Within HSE06 (relaxed in HSE06), a-In-Sn-Zn-O (In:Sn:Zn = 1:1:1) containing an H_i defect (electron chemical potential at the CBM, ½H2 as the reservoir) (remark: a learned potential made the glass; the activation energy is too high, to judge by measurements on In-Ga-Zn oxides) is found to have a sample-to-sample σ of the lowest-site formation energy plus long-range migration barrier, q = +1 of 0.10 eV.
the dissociation of adsorbed Ru(CH2CHCHCH2)(CO)3 into adsorbed Ru(CH2CHCHCH)(CO)3 and H on NH-precovered Ru(0001) (7.5 NH per nm²) (slab cell with a surface area of 1.59 nm²) was studied in harmonic transition-state theory on r2SCAN+rVV10//rev-vdW-DF2 (remark: the same calculation in rev-vdW-DF2 missed its lab check on clean surfaces' barriers; a ligand is bound by another atom than usual; the layer has a lower arrangement that the search missed; may be too fast, as any rise to the separated fragments isn't counted), where its log10 of the forward rate constant in s⁻¹ at 200 °C equals 10.4, its log10 of the forward rate constant in s⁻¹ at 300 °C equals 10.8 and its log10 of the forward rate constant in s⁻¹ at 400 °C equals 11.1.